formula	space group	theory	mean atomic volume [Å^3/atom]
CuIn2AsS2	I-4m2	PBEsol	23.1
V4Co4N	Imm2	PBEsol	10.8